Calculated properties

According to PBEsol on HSE06 geometries, the mean line of the regular Al atoms inside the amorphous Al2O3 in a stack of Si(001) with an overlayer of Al$_2$O$_3$ (remark: one small model of the interface; the frozen core made Al's shifts 12% off in test molecules) has a standard deviation over atoms of the initial-state Al 2p shift of 0.45 eV.